DFT results

O₂Si≡Si• centre near the SiO2/Si(110) interface, 1.4 Å into the amorphous SiO2 from interface 1, total charge 0, reaction: Si-H → bare Si + H in a nearby bond by RPBE (remark: one path at one site in one model; the bonds that change differ from those named; the same calculation in HSE06 missed its lab check) → ΔE_rxn 2.29 eV
a C dangling bond (backed by three C, a C on a Si site of the top layer) near the interface of SiO2 on the polar faces of 4H-SiC (model 4), 0.9 Å into the 4H-SiC from interface 1, the Si face, (0001), of 4H-SiC against SiO2, total charge 0, reaction: C-H + HF → C-F + H2 by RPBE (remark: one path at one site in one model; an end point may not be fully relaxed; not checked against measurements) → ΔE_rxn 1.00 eV